Calculated properties

| compound | symmetry | system | functional | calculated band gap [eV] | measured |
|---|---|---|---|---|---|
| tetragonal GaBAs$_{2}$ | P$\bar{4}$m2 | +1.2% (001) biaxial strain | PBE | 0.54 | - |
| cubic MgAg | Pm$\bar{3}$m | using the YAg cell parameters | LDA (VWN) | 0.00 | - |
| cubic HfPdSi | F$\bar{4}$3m | - | PBEsol | 0.71 | - |
| tetragonal HfZrCO | P4/mmm | using the HfZrCN cell parameters | PBE | 0.00 | - |
| ZnSe | - | - | rSCAN | 1.85 | band gap 2.7 eV (p-type) |
| cubic PtBi$_{2}$ | Pa$\bar{3}$ | using the PtSb$_{2}$ cell parameters | PBEsol | 0.00 | unstrained PtBi2 (β, Pa-3): band gap 0 eV (a metal, no gap) |
| trigonal ordered In$_{0.5}$Al$_{0.5}$N | P3m1 | - | HSEsol | 1.70 | In0.5Al0.5N (alloy, wurtzite, P63mc): optical gap 2.56 eV (film, sputtered on sapphire, degenerate n-type 10^20-10^21 cm-3, Burstein-Moss shifted) |
| trigonal CaMg$_{2}$Bi$_{2}$ | P$\bar{3}$m1 | - | LDA | 0.61 | - |